DFT results

According to LDA, Sr2Ca2Bi2S (I4/mmm) (remark: without LO-TO splitting) has a highest Γ-point phonon frequency of 413 cm-1.
According to PET-OMAD-S (machine-learned potential), monoclinic Rb₂AuCuSe₂ (#12) (remark: without LO-TO splitting) has a highest Γ-point phonon frequency of 310 cm-1.
At the PET-OMAD-S (machine-learned potential) level, tetragonal Ni₂CuAl (#123) (remark: without LO-TO splitting) shows a highest Γ-point phonon frequency of 329 cm-1.
According to PET-OMat-S (machine-learned potential), LuSi2NbO8 (I-4m2) (remark: without LO-TO splitting) has a highest Γ-point phonon frequency of 1019 cm-1.
At the r2SCAN level, monoclinic FeNi₂Te₄ (#12) ((001) biaxial strain, ε = +1%) (remark: without LO-TO splitting) shows a highest Γ-point phonon frequency of 205 cm-1.
According to Stillinger-Weber (force field), triclinic Cd₄Hg₂S₄TeSe (#1) (remark: without LO-TO splitting) has a highest Γ-point phonon frequency of 363 cm-1.
At the PET-OMat-S+D3(BJ) (machine-learned potential) level, monoclinic Se (#12) (at 1 GPa) (remark: without LO-TO splitting) shows a highest Γ-point phonon frequency of 357 cm-1. In experiments on Se (trigonal, P3121) at ambient pressure, the highest zone-centre phonon is 237 cm⁻¹ (A1 mode, Raman scattering).
At the optPBE-vdW level, tetragonal Nb₂Pd (#140) ((001) biaxial strain, ε = -2.4%) (remark: without LO-TO splitting) shows a highest Γ-point phonon frequency of 277 cm-1.
According to PET-OMat-S (machine-learned potential), tetragonal TiIrGeSi (#99) (remark: without LO-TO splitting) has a highest Γ-point phonon frequency of 360 cm-1.
According to optB88-vdW, tetragonal CoSi₂ (#140) (remark: without LO-TO splitting) has a highest Γ-point phonon frequency of 404 cm-1.
At the HSE06 level, cubic RhAsSe (#198) (at 10 GPa) (remark: without LO-TO splitting) shows a highest Γ-point phonon frequency of 318 cm-1.
At the PBEsol level, Y2Ni2CSi2 (C2/m) (at 1.5 GPa) (remark: doubtful: two programs disagree under PBEsol; without LO-TO splitting) shows a highest Γ-point phonon frequency of 817 cm-1.
At the r2SCAN level, HgGa4P4Se (R3m) (remark: without LO-TO splitting) shows a highest Γ-point phonon frequency of 378 cm-1.
At the PBEsol level, In2GaAl2Sb5 (I-4m2) (remark: without LO-TO splitting) shows a highest Γ-point phonon frequency of 320 cm-1.
According to PBEsol, hexagonal YHf₂B₆ (#191) (remark: without LO-TO splitting) has a highest Γ-point phonon frequency of 817 cm-1.
According to PBEsol, tetragonal LaCu₂Ga₂ (#139) (remark: without LO-TO splitting) has a highest Γ-point phonon frequency of 213 cm-1.